{"formula": "Si-doped antipolar orthorhombic Pbca Hf0.5Zr0.5O2 with 6.25% of the cation sites occupied by Si", "case": "in-plane lattice fixed to the polar phase's (001) plane at +1% biaxial strain, most stable orientation of this phase, one Hf15Zr15Si2O64 special quasirandom structure", "xc": "HSE06 on r²SCAN+rVV10 geometries", "remark": "not checked against measurements", "E − E(monoclinic film) [meV per formula unit]": 111.9}